Calculations on Al-site Na (Na_{Al}) in In3AlAs4 [P-43m] (ordered alloy) with r2SCAN+rVV10 yield a Na–As nearest-neighbour bond length for charge 0 of 2.78 Å, a Δr(Na) from the lattice site, q = 0 of 0.59 Å, a Na–As nearest-neighbour bond length for charge -1 of 2.73 Å and a Δr(Na) from the lattice site, q = -1 of 0.54 Å.